## ZnInGaO₄ (space group R3m, no. 160), Re_In defect, ordered model, q = +1, spin moment 3 μB
r²SCAN results
Re off-site displacement Δr: 0.01 Å